First-principles data

Formula; Theory; Remark; Enthalpy of the singlet transition state for step 2 of 2 relative to the separated reactants at 298 K [kJ/mol]
exchange reaction TiBr4(g) + Al(C2H5)3(g) → Ti(C2H5)Br3(g) + Al(C2H5)2Br(g); PBE0-D3(BJ)//ωB97X-D3(BJ); not checked against measurements; -24.1